HF attack on a Si(OH)F₂-OSiH₃ cluster representing SiO₂ with Si–O bond rupture in aqueous medium, 1 further explicit water, etchant at 1 mol/L, associative path; ωB97M-V/SMD//B3LYP-D4 (remark: this method missed its lab check; a structure keeps a stray imaginary mode); Gibbs free energy change at 25 °C on going from the separated reactants to transition state 4 (breaking of the Si-O bond) 27.6 kJ mol⁻¹
the aqueous cleavage of the Si-N bond of Si(CH3)(NH2)2-NHSiH3 (a cluster model of SiCN) by HF with HCl, 3 further explicit waters, etchant at 1 mol/L, its parts already together, associative path; ωB97M-V/SMD//B3LYP-D4 (remark: this method missed its lab check; no saddle was found, so a constrained structure stands in for it); Gibbs free energy change at 25 °C on going from the separated reactants to transition state 4 (breaking of the Si-N bond) -76.1 kJ mol⁻¹
In-P bond oxidation in an aqueous medium with H₂O₂ as the oxidizing agent (InP represented by an In(OH)₂(H₂O)-PH₂ cluster), 3 further explicit waters, etchant at 1 mol/L, multistep oxidation; DLPNO-CCSD(T)/CBS//B3LYP-D4 plus ωB97M-V/SMD solvation (remark: this method missed its lab check; includes the metal's uptake of water; the metal may hold too few waters); free energy of TS4 (2 hydrogen transfers) relative to the isolated reactants at 25 °C -289.1 kJ mol⁻¹; Gibbs energy of the fourth intermediate relative to the separated reactants (with the bond whole and a new group other than water on the metal after the oxidant has split, 25 °C) -293.3 kJ/mol; ΔG(TS5, In-P breaking) at 25 °C relative to separated reactants -289.8 kJ mol⁻¹
neutral hydrolysis of the Si–O bond in the Sn silicate model cluster SiF₃-OSn(OH)₃ in water, 3 further explicit waters, in pure water, associative path; ωB97M-V/C-PCM//B3LYP-D4 (remark: this method missed its lab check; no saddle was found, so a constrained structure stands in for it; includes the metal's uptake of water; the metal may hold too few waters; forms with a further bridge, which can be much lower, were left out); Gibbs free energy change at 25 °C on going from the separated reactants to transition state 4 (breaking of the Si-O bond) -24.5 kJ mol⁻¹
Si–Sb bond cleavage in SiF₃–SbH₂ (cluster model of Sb-doped Si) by aqueous HF₂⁻, 3 further explicit waters, etchant at 1 mol/L, associative path; ωB97M-V/C-PCM//B3LYP-D4 (remark: this method missed its lab check); G(TS4) − G(separated reactants) for H transfer at 25 °C -26.0 kJ mol⁻¹; relative free energy of the product complex (PC) at 25 °C, with the sum of the isolated reactants set to zero -123.5 kJ mol⁻¹
Si–N bond cleavage by aqueous OH⁻ in the silicon nitride cluster model Si(NH₂)₂(OH)-NHSiH₃, 6 further explicit waters, etchant at 1 mol/L, associative path; PBE0-D3(BJ)/SMD//B3LYP-D4 (remark: this method missed its lab check); G(TS4) − G(separated reactants) for H transfer at 25 °C 21.6 kJ mol⁻¹; Gibbs free energy change from the separated reactants to the fourth intermediate (an adduct) at 25 °C 17.8 kJ mol⁻¹; relative Gibbs free energy of TS5 vs. separated reactants (Si–N cleavage with H transfer, 25 °C) 19.8 kJ mol⁻¹; relative free energy of the product complex (PC) at 25 °C, with the sum of the isolated reactants set to zero -38.4 kJ mol⁻¹
the aqueous cleavage of the Ge-O bond of Ge(OH)-OGeOH (a cluster model of GeO) by F⁻, 3 further explicit waters, etchant at 1 mol/L, associative path; ωB97M-V/C-PCM//B3LYP-D4 (remark: this method missed its lab check); Gibbs energy of the fourth transition state relative to the separated reactants (Ge-F forms and Ge-O breaks, 25 °C) 36.1 kJ/mol; relative free energy of the product complex (PC) at 25 °C, with the sum of the isolated reactants set to zero -26.7 kJ mol⁻¹
B-O bond-breaking reaction in wet etching of borosilicate glass (modeled as a B(OH)₂-OSi(OH)₃ cluster) by aqueous HF, 1 further explicit water, etchant at 1 mol/L, associative path; ωB97M-V/C-PCM//B3LYP-D4 (remark: this method missed its lab check; in ωB97M-V/SMD it lies below a neighboring minimum, so is no barrier from that side); Gibbs free energy change at 25 °C on going from the separated reactants to transition state 4 (breaking of the B-O bond) 39.2 kJ mol⁻¹
aqueous cleavage of the Ge-O bond of GeF₃-OSi(OH)₃ (a cluster model of a silicate of Ge) by acid hydrolysis with H₃O⁺, 3 further explicit waters, etchant at 1 mol/L, associative path; r2SCAN-D4/SMD//B3LYP-D4 (remark: this method missed its lab check); ΔG(TS4) relative to reactants at infinite separation, Ge-O breaks, 2 H transfers, 25 °C 13.5 kJ mol⁻¹; relative free energy of the product complex (PC) at 25 °C, with the sum of the isolated reactants set to zero -12.8 kJ mol⁻¹
H₃O⁺-mediated Si–O bond hydrolysis in Si(OH)F₂–OSiH₃ (SiO₂ cluster model) in aqueous solution, 6 further explicit waters, etchant at 1 mol/L, associative path; PBE0-D3(BJ)/SMD//B3LYP-D4 (remark: this method missed its lab check; in ωB97M-V/SMD it lies below a neighboring minimum, so is no barrier from that side; probably too high, as the hydronium must stay beside the bond); Gibbs free energy change at 25 °C on going from the separated reactants to transition state 4 (breaking of the Si-O bond) 57.9 kJ mol⁻¹
the aqueous cleavage of the Si-Si bond of Si(SiH3)F2-SiH3 (a cluster model of silicon) by HF2⁻, 6 further explicit waters, etchant at 1 mol/L, associative path; LC-ωPBE-D3(BJ)/SMD//B3LYP-D4 (remark: this method missed its lab check; in ωB97M-V/SMD it lies below a neighboring minimum, so is no barrier from that side); free energy of TS4 (2 hydrogen transfers) relative to the isolated reactants at 25 °C 39.4 kJ mol⁻¹
the aqueous cleavage of the Si-O bond of SiF3-OSi(OH)3 (a cluster model of SiO2) by acid hydrolysis with H3O⁺, 4 further explicit waters, etchant at 1 mol/L, associative path; r2SCAN-D4/SMD//B3LYP-D4 (remark: this method missed its lab check; probably too high, as the hydronium must stay beside the bond); Gibbs free energy change at 25 °C on going from the separated reactants to transition state 4 (breaking of the Si-O bond) 45.1 kJ mol⁻¹; relative free energy of the product complex (PC) at 25 °C, with the sum of the isolated reactants set to zero 30.1 kJ mol⁻¹
aqueous TaO(OH)₂-OTaO(OH)₂ + HF₂⁻ reaction (Ta–O cleavage, Ta₂O₅ cluster model), 6 further explicit waters, etchant at 1 mol/L, a path on which the metal first binds the new group; ωB97M-V/SMD//B3LYP-D4 (remark: this method missed its lab check; no saddle was found, so a constrained structure stands in for it; includes the metal's uptake of water; the metal may hold too few waters; forms with a further bridge, which can be much lower, were left out); Gibbs free energy change at 25 °C on going from the separated reactants to transition state 4 (breaking of the Ta-O bond) -104.2 kJ mol⁻¹
breaking of the Si-O bond in a cluster model of SiO₂, Si(OSiH₃)F₂-OSiH₃, on reaction with F⁻ in the aqueous phase, 2 further explicit waters, etchant at 1 mol/L, associative path; LC-ωPBE-D3(BJ)/SMD//B3LYP-D4 (remark: this method missed its lab check; in ωB97M-V/SMD it lies below a neighboring minimum, so is no barrier from that side); Gibbs free energy change at 25 °C on going from the separated reactants to transition state 4 (breaking of the Si-O bond) 32.4 kJ mol⁻¹
the aqueous cleavage of the Ge-O bond of GeF3-OSi(OH)3 (a cluster model of a silicate of Ge) by water, 3 further explicit waters, in pure water, associative path; r2SCAN-D4/SMD//B3LYP-D4 (remark: this method missed its lab check; in ωB97M-V/SMD it lies below a neighboring minimum, so is no barrier from that side); G(TS4) − G(separated reactants) for H transfer at 25 °C -35.4 kJ mol⁻¹
H₂SO₄-assisted hydrolysis of the Si–N bond in the silicon nitride cluster model SiF₃-NHSiH₃ in aqueous solution, 3 further explicit waters, etchant at 1 mol/L, its parts already together, associative path; LC-ωPBE-D3(BJ)/SMD//B3LYP-D4 (remark: this method missed its lab check); Gibbs free energy of TS4 (Si–O cleavage and H transfer) relative to the separated reactants at 25 °C 8.9 kJ mol⁻¹
Si–N bond cleavage by aqueous HF₂⁻ in the silicon nitride cluster model SiF₃-N(SiH₃)₂, 6 further explicit waters, etchant at 1 mol/L, associative path; LC-ωPBE-D3(BJ)/SMD//B3LYP-D4 (remark: this method missed its lab check); Gibbs free energy change at 25 °C on going from the separated reactants to transition state 4 (breaking of the Si-N bond) -37.6 kJ mol⁻¹; relative free energy of the product complex (PC) at 25 °C, with the sum of the isolated reactants set to zero -55.6 kJ mol⁻¹
water-phase oxidation of Si-H in SiH(NH₂)₂-H, a model cluster for hydrogen-rich nitride or for polysilazane, by H₂O₂, 3 further explicit waters, etchant at 1 mol/L, multistep oxidation; PBE0-D3(BJ)/SMD//B3LYP-D4 (remark: this method missed its lab check); free energy of TS4 (3 hydrogen transfers) relative to the isolated reactants at 25 °C 22.7 kJ mol⁻¹; Gibbs free energy change from the separated reactants to the fourth intermediate (an adduct) at 25 °C -37.9 kJ mol⁻¹; Gibbs energy of the fifth transition state relative to the separated reactants (H-O forms, Si-H breaks and O-O breaks, 25 °C) 5.2 kJ/mol; relative free energy of the product complex (PC) at 25 °C, with the sum of the isolated reactants set to zero -468.2 kJ mol⁻¹
NH₃-assisted hydrolysis of the Si–N bond in the silicon nitride cluster model Si(NH₂)F₂-N(SiH₃)₂ in aqueous solution, 3 further explicit waters, etchant at 1 mol/L, associative path; ωB97M-V/C-PCM//B3LYP-D4 (remark: this method missed its lab check); ΔG (separated reactants → TS4, Si–O bond forms, T = 25 °C) 6.1 kJ mol⁻¹; Gibbs free energy change from the separated reactants to the fourth intermediate (an adduct) at 25 °C -17.7 kJ mol⁻¹; free energy of intermediate 5 (adduct) at 25 °C with respect to the separated reactants -27.6 kJ mol⁻¹; Gibbs free energy of TS6 relative to the free reactants at 25 °C (H transfer) -1.7 kJ mol⁻¹; free energy of the sixth intermediate, an adduct, with respect to the isolated reactants at 25 °C -14.2 kJ mol⁻¹; ΔG(TS7) vs. separated reactants, Si–N bond breaking, T = 25 °C -5.3 kJ mol⁻¹
reaction SiF₃-SiH₂PH₂ + HF₂⁻ in water that cleaves the Si-Si bond (cluster model of P-doped silicon), 3 further explicit waters, etchant at 1 mol/L, associative path; LC-ωPBE-D3(BJ)/SMD//B3LYP-D4 (remark: this method missed its lab check; in ωB97M-V/SMD it lies below a neighboring minimum, so is no barrier from that side); free energy of TS4 (2 hydrogen transfers) relative to the isolated reactants at 25 °C 34.4 kJ mol⁻¹
the aqueous cleavage of the Si-O bond of SiF3-OZr(OH)3 (a cluster model of a silicate of Zr) by water, 3 further explicit waters, in pure water, associative path; ωB97M-V/SMD//B3LYP-D4 (remark: this method missed its lab check; in ωB97M-V/SMD it lies below a neighboring minimum, so is no barrier from that side; includes the metal's uptake of water; the metal may hold too few waters; forms with a further bridge, which can be much lower, were left out); G(TS4) − G(separated reactants) for H transfer at 25 °C -26.0 kJ mol⁻¹